DFT results

r2SCAN run on rearranged form of amorphous Al2O3 with OH, recoil ejection of Al from the surface, kick along the outward normal to the Al atom, which has 4 Al-O bonds to the surface and lies 3.04 Å below the highest atom, 1.11 nm² cell at 0 K (remark: a learned potential made the glass) finished: average Al-O bond length to the surface before the kick = 1.78 Å, QTAIM charge of the kicked Al atom prior to the kick = 2.47 e, mean partial charge from Bader analysis on the oxygen attached to it before momentum transfer = -1.62 e